Simulation summary

[PET-MAD-S 1.6 (machine-learned potential)] BaCaCdAs2 [Cmc21]: bulk modulus = 43 GPa
[SevenNet-0 (machine-learned potential)] CdK2Si [Cmcm, orthorhombic]: bulk modulus = 18 GPa
[SevenNet-0 (machine-learned potential)] Co2FeNi2Pt5 [P2/m, monoclinic]: bulk modulus = 223 GPa
[r2SCAN] CuRhZn4 [C2/m, monoclinic]: bulk modulus = 138 GPa
[LDA] TaFe3 [Pm-3m]: bulk modulus = 282 GPa
[HSE06+D3(BJ)] 2H-NbS2: bulk modulus = 66 GPa [lab value: NbS2 (phase not stated): bulk modulus = 57 GPa]
[PET-OMat-S (machine-learned potential)] CoMn2Pd [P4/mmm, tetragonal]: bulk modulus = 152 GPa
[MACE-MPA-0 (machine-learned potential)] Ni6SiV [P4/mmm, tetragonal]: bulk modulus = 216 GPa
[PBEsol] HfTa4W5 [P4/mmm, tetragonal]: bulk modulus = 243 GPa
[MACE-MPA-0 (machine-learned potential)] CoNiSi [P4/nmm, tetragonal]: bulk modulus = 183 GPa
[MACE-MPA-0 (machine-learned potential)] Fe3PdTe8 [C2/m]: bulk modulus = 35 GPa
[PET-OMat-S (machine-learned potential)] CoNiPt6 [P4/mmm, tetragonal]: bulk modulus = 219 GPa